Simulation summary

crystal; symmetry; functional; net magnetization [μB per atom]
O4 Sn1 Zr1; P2/c; GGA-PBEsol; 0.00